Calculated properties

monoclinic BiHg4S2Cl5 [P2_1] by r2SCAN shifted to the HSE06 gap with spin–orbit coupling -> calculated onset above band gap 0.00 eV, onset of direct absorption at 10 per μm 3.54 eV, direct absorption at 589 nm 0.00 per μm, efficiency of an ideal solar cell 0.5 μm thick by direct absorption 9.2 %
hexagonal titanium disulfide [P6_3mc] by r2SCAN+rVV10 shifted to the HSE06 gap -> calculated onset above band gap 0.42 eV, onset of direct absorption at 10 per μm 1.24 eV, direct absorption at 589 nm 25 per μm, efficiency of an ideal solar cell 0.5 μm thick by direct absorption 17.1 %
monoclinic KBa2AcS4 [P2/m] by r2SCAN+rVV10 shifted to the HSE06 gap -> calculated onset above band gap 0.65 eV, onset of direct absorption at 10 per μm 3.60 eV, direct absorption at 589 nm 0.00 per μm, efficiency of an ideal solar cell 0.5 μm thick by direct absorption 5.7 %
triclinic C12H40As2Mn3N8S8 [P-1] by r2SCAN+rVV10 shifted to the HSE06 gap -> calculated onset above band gap 0.54 eV, onset of direct absorption at 10 per μm 4.43 eV, direct absorption at 589 nm 0.00 per μm, efficiency of an ideal solar cell 0.5 μm thick by direct absorption 6.2 %